bare W(110) slab, reaction [C3H8N]* + HfCp(NMe2)3 → NMe2* + [C3H8N]Hf(C5H5)(NMe2)2* (HfCp(NMe2)3 = (cyclopentadienyl)tris(dimethylamido)hafnium) at a full inhibitor layer of trimethylamine (bound by NMe3 → C3H8N* + ½ H2; 3.4 per nm²), less one molecule per cell,, 1.48 nm² surface unit cell / optB88-vdW//r2SCAN+rVV10 (remark: not checked against measurements) / transition-state level, with the zero of energy at the separated reactants 1.63 eV / transition-state energy relative to the adsorbed state 2.85 eV
gaseous IrF3(NH2), name: amidotrifluoroiridium / binary-encounter-Bethe (BEB) theory on Hartree-Fock orbitals with an ωB97M-V threshold (remark: not checked against measurements; its ionization threshold is unsure; Hartree-Fock's electronic state may differ from DFT's) / kiz (Maxwellian, Te = 2 eV) 5.9e-17 m³/s / kiz (Maxwellian, Te = 3 eV) 6.6e-16 m³/s / kiz (Maxwellian, Te = 5 eV) 6e-15 m³/s / kiz (Maxwellian, Te = 10 eV) 4.3e-14 m³/s
bare W(110) vs. amorphous Si3N4, NH2 and NH densities 4.3 and 4.3 nm⁻², initial uptake of tetrakis(dimethylamido)hafnium after the inhibitor C6H6 (100 Pa; a full layer wherever it stays), precursor pressure of 10 Pa / transition-state theory on r2SCAN+rVV10 (no better than guessing on published processes) (remark: this method missed its lab check on sticking probabilities; first steps on ideal surfaces, not a film's selectivity; one patch of a glass that a learned potential made; the slab has a lower form; this approach missed its lab check on selectivity; uptake on W(110) is rough) / log10 uptake rate on W(110) minus log10 uptake rate on Si3N4 at 150 °C -16.8 / log10 uptake rate on W(110) minus log10 uptake rate on Si3N4 at 250 °C -14.0 / log10 uptake rate on W(110) minus log10 uptake rate on Si3N4 at 350 °C -11.8
RuAl [Pm-3m], under a constant hydrostatic tension of 2 GPa, in tension along [100], other stresses relaxed, stress and strain counted from the hydrostatic state / DFT (r2SCAN) / transverse strain along [010] at 1% tensile strain -0.3 % / transverse strain along [010] at 2.5% tensile strain -0.8 % / transverse strain along [010] at 5% tensile strain -1.5 % / transverse strain along [010] at 7.5% tensile strain -2.1 % / transverse strain along [010] at 10% tensile strain -2.8 % / transverse strain along [010] at 12.5% tensile strain -3.3 %
aluminium [No. 225], cleavage fracture on a (111) plane decorated with Ta_Al substitutional defects, Γ_Ta = 3.63 nm⁻² (1 per 4 primitive 2D cells), cell charge q = 0, cleaved between atomic planes spaced by 2.30 Å / DFT (r2SCAN) (remark: not checked against measurements) / relaxed work of separation W_sep (both surfaces combined) 2.12 J/m²
aqueous-phase reaction of H2SO4 with Si(OH)(OSiH3)3 to form Si(OH)(OSiH3)2(OS(O)2(OH)) and SiH3(OH), solutes in molecular (undissociated) form, 1 M in pure water, implicit solvation only / DLPNO-CCSD(T)/CBS//B3LYP-D4 plus ωB97M-V/SMD solvation (remark: checked against only a few measurements) / free energy of reaction ΔGr (T = 25 °C) 23.1 kJ mol⁻¹
the reaction AlH(CH3)2* → Al(CH3)2* + H* on Al/Ni-terminated NiAl(110) / harmonic transition-state theory on RPBE//rev-vdW-DF2 / base-10 logarithm of the forward reaction rate constant in s⁻¹ at 200 °C 13.0 / base-10 logarithm of the forward reaction rate constant in s⁻¹ at 300 °C 13.1 / base-10 logarithm of the forward reaction rate constant in s⁻¹ at 400 °C 13.1 / log10 of the reverse rate constant in s⁻¹ at 300 °C, per site at unit coverages 11.6 / reactive sticking coefficient at 300 °C (log10) 0.0
H atom loss from gaseous AlHCl to form AlCl / CCSD(T)//ωB97X-D3(BJ) (remark: not checked against measurements) / bond cleavage energy at 0 K 1.48 eV
a shorted capacitor of wurtzite GaN (0001) between Ti-ended TiN(111) electrodes, 8 cation planes thick, rock-salt TiN strained to fit the film, abrupt single-domain model / RPBE on r2SCAN+rVV10 geometries (remark: the same calculation in r2SCAN+rVV10 missed its lab check; the electrode is strained by up to 6.6%; carriers spilled into the film in r2SCAN+rVV10, so barriers and fields reflect a pinned band edge, not the interface; includes any change in the interface's bonding) / electron barrier change ΔΦn upon polarization switching (away from the electrode minus toward it) -0.67 eV
Si-rich antiphase boundary on (1 1 1) with displacement vector 1/2[1 0 0] in fluorite NiSi2 / r2SCAN + Landauer transport (remark: this method missed its lab check on pure metals' clean boundaries) / AR 1.04 fΩ m² / mean probability of electron backscattering at the interface 37.2 % / area-normalized Landauer conductance 0.3586 ×10¹⁵ S/m²
reaction Mo(CO)6* → Mo(CO)5* + CO* on Si-terminated tetragonal MoSi2(112) precovered with 15.7 Si per nm², 1.65 nm² surface supercell / rev-vdW-DF2 (remark: this method missed its lab check on clean surfaces' barriers; the barrier may be far too high, as the path may not begin at the reactant's lowest pose; the surface itself rearranges; the layer rearranges into a lower form than its reference; the search may have missed a lower arrangement of the layer; the layer is metastable; the barrier may be far too high, as the top wasn't joined to the reactant; no saddle, as the path falls straight to the products) / E_max(proposed path) − E(gas-phase reactant) -0.47 eV
pair of neutral K and Lu atoms in vacuum, lowest electronic state found, classical scattering, repulsive part of the potential, vs. center-of-mass energy / scalar-relativistic Hartree-Fock (remark: not checked against measurements) / σm at 100 eV 4.54 Å² / σm at 300 eV 2.65 Å² / σm at 1000 eV 1.39 Å² / σm at 3000 eV 0.723 Å²